First-principles data

crystal & symmetry & case & theory & D(E) averaged from about 0.2 eV below to about 0.2 eV above E$_{F}$ [states/eV per atom] \\
\hline
TaSnSi & P3212 & on the lattice of TaGeSi & DFT-PBEsol & 0.374 \\